Formula	Symmetry	Method	Kurtz–Perry effective second-harmonic generation coefficient d_KP [pm/V]	Maximum second-order NLO coefficient d for co-polarized fundamental and SH waves [pm/V]	Miller coefficient [pm/V]
Sr4Sn4O11	P1	r²SCAN	45.9	89.8	0.686